gaseous PO(OH)2, name: dihydroxooxophosphorus | binary-encounter-Bethe (BEB) theory on G0W0 levels//ωB97X-D3(BJ) (remark: this method missed its lab check) | σ_max (total electron-impact ionization) 8.24 Å²
Si2Cl6* → 2 SiCl3* on Ni-precovered, Si-terminated NiSi2(111) (15.6 Ni nm⁻²), lateral cell area: 1.15 nm² | RPBE//rev-vdW-DF2 (remark: only an estimate, as no saddle converged; it binds differently on the clean surface; the clean surface's value is doubtful; further bonds break past the saddle; the top lies below the separated reactants or products) | transition-state energy relative to that on the clean surface, both referenced to the gas phase -1.52 eV
a-InGaZnO (In:Ga:Zn = 3:2:1), In atom (bonded to 6 O; 3.58 Å from the defect) at an O vacancy (charge +2; the missing O was bonded to 1 In, 2 Ga and 1 Zn; nearest metals Zn at 2.4 Å, Ga at 2.5 Å, In at 2.8 Å, Ga at 2.9 Å and Ga at 3.5 Å) | r2SCAN meta-GGA (remark: such values missed their lab check, which had only other elements; a learned potential made the glass) | ¹¹⁵In NMR quadrupolar coupling parameter C_Q 202 MHz | quadrupole asymmetry parameter η 0.71
V_N + 2H defect close to the Al2O3/GaN(0001) interface, 4.1 Å from the Al2O3/Ga-face GaN(0001) interface (interface 1), on the GaN side | HSE06 hybrid DFT (remark: one site in one model) | net spin magnetic moment in charge state +3 0.00 μB
Si-I, Ge at a substitutional site neighboring S at a substitutional site, charge +1, spin 1/2, about C3v symmetry, nucleus: Si with 4 Si at 2.35 to 2.36 Å, 3.87 Å from the atom with the most spin, mean of 6 alike | PBEsol on HSE06 geometries | net unpaired spin inside the atomic Voronoi polyhedron 0.007 electrons
interstitial hydrogen near the interfaces of a Hf0.5Zr0.5O2/SiO2 bilayer dielectric on Si(001), 0.7 Angstrom into the amorphous SiO2 layer from interface 2, the first SiO2–Hf0.5Zr0.5O2 interface, bonded to 1 O at charge +1, to 1 Si at charge -1 | r2SCAN meta-GGA (remark: one site in one model; includes a wider rearrangement of the stack; its depth differs with its charge; the same calculation in HSE06 missed its lab check) | +1/-1 CTL with respect to the VBM of Si 0.07 eV
oxidation of the Si–H bond in SiH3-H by H2SO5 in aqueous solution, one-step oxidation mechanism, with 3 additional explicit waters, etchant as a preformed complex at 1 M | ωB97M-V/SMD//B3LYP-D4 (remark: this method missed its lab check; probably too high, as this functional overestimates saddles with a long O-O bond) | free energy barrier from the separated reactants at 25 °C for forming Si–O and H–O bonds and breaking Si–H and O–O bonds with transfer of 2 H 154.0 kJ mol⁻¹
α-Al2O3, Mn on the Al site, charge 0, spin 2, about C1 symmetry, nucleus: O with 3 Al at 1.87 to 2.00 Å and 1 Mn at 1.88 Å, 1.88 Å from the atom with the most spin | r2SCAN on HSE06 geometries (remark: the sign means little, as η is near 1) | ¹⁷O nuclear quadrupole coupling e²Qq/h 2.79 MHz